DFT results

We ran r2SCAN on nitrogen trapped by the aluminum vacancy in ruthenium monoaluminide in Pm3̄m (remark: not checked against measurements; the lone vacancy reconstructs, with one Ru atom moved from its own site to a site of Al) and found that its log10 of the vacancies per host atom needed to trap half of the N (100 °C) is -7.5, its log10 of the vacancies per host atom needed to trap half of the N (400 °C) is -4.3 and its log10 of the vacancies per host atom needed to trap half of the N (800 °C) is -2.8. When interstitial oxygen in amorphous indium gallium oxide (In:Ga = 1:2) (Fermi energy at E_C, chemical potential set by ½O₂) is calculated with HSE06 (relaxed in HSE06) (remark: a learned potential made the glass; not checked against measurements, and a related check on crystals missed), the standard deviation over sites of the formation energy (charge 0) is 0.28 eV, the standard deviation over sites of the formation energy (charge -1) is 0.31 eV and the standard deviation over sites of the formation energy (charge -2) is 0.33 eV. When a surface Si atom (bonded to 3 Si, and to O of the adsorbate; 0.4 Å below the adsorbate-free surface's top heavy atom) beside reacted Mo(CO)6 (split into C5MoO5 (on Si) and CO (on Si)) on bare Si(100), with buckled dimers (p(2×2)) (coverage 0.85 per nm²) is calculated with r²SCAN on r²SCAN+rVV10 geometries (remark: other products may be lower), the Bader charge of Si (ground state) is 0.20 e and the Bader charge of Si (with the core hole, counting its charge) is -0.54 e. When the reaction Br* + H* → HBr(g) (recombinative desorption) at two neighbouring top atoms (Si-Br and Ge-H) on otherwise H-covered Si(111) (1.15 nm² cell) is calculated with r²SCAN+rVV10 (remark: the saddle may be that of another motion), the zero-point correction to the activation barrier is -0.05 eV. When V_O–H complex near the a-HfO₂/a-InGa₃Zn₂O₈ interface (2.5 Å deep in a-InGa₃Zn₂O₈, measured from interface 1) is calculated with HSE06 (remark: one site in one model; includes a wider rearrangement of the stack; a lower structure may be missing; the passivant doesn't stay bonded at the defect; not checked against measurements), the passivation reaction energy (negative if exothermic) exchanging atoms with H2 molecules (Fermi level at mid-gap of amorphous InGa3Zn2O8) is -2.28 eV. When Al(111) slab, initially bare, with F surface coverage of 7.3 atoms per square nanometre (surface unit cell of 0.83 nm²) is calculated with r²SCAN+rVV10 (remark: a rebuilt layer, which a real surface needn't reach), the mean Bader charge before the modification (surface Al bonded to 1 F of the added atoms) is 0.01 e, the mean Bader charge after the modification (surface Al bonded to 1 F of the added atoms) is 0.42 e, the mean length of the intact back bonds to Al before the modification (surface Al bonded to 1 F of the added atoms) is 2.836 Å and the mean length of the intact back bonds to Al after the modification (surface Al bonded to 1 F of the added atoms) is 2.838 Å. When O on As's site next to a vacancy of Ga in zinc-blende GaAs in F-43m (charge -1, spin 1/2, about Cs symmetry, nucleus: As with 3 Ga at 2.43 to 2.47 Å, with the most spin, mean of 2 alike) is calculated with PBEsol on HSE06 geometries, the quadrupole coupling eQVzz/h of ⁷⁵As is 34.4 MHz and the net spin on the atom (in its Voronoi cell) is 0.189 electrons. We ran optB88-vdW//rev-vdW-DF2 on cleavage of hydrogen from surface-bound CH₃CH(CH₃)NCHC, with CH₃C(CH₃)NCHC and H both staying adsorbed, on CoSi₂(111) terminated by silicon (remark: not checked against measurements) and found that its reaction energy (each species adsorbed separately) is 0.46 eV.